We ran PBE+D3(BJ) on TiPI (space group P3m1) and found that its calculated largest E$_g$ near the Fermi energy is 0.699 eV and its calculated occupied-unoccupied gap is 0.699 eV.

In experiments on undoped PdSeS (PdS2 type), the band gap is 0.65 eV. We ran DFT-PBE on a neutral Pd vacancy defect in PdSeS (space group Pca2$_1$) (24-atom supercell) (remark: doubtful: it relaxed to a cell whose proportions differ from the given one's by over 8%) and found that its calculated largest E$_g$ near the Fermi energy is 0.433 eV and its calculated occupied-unoccupied gap is 0.000 eV.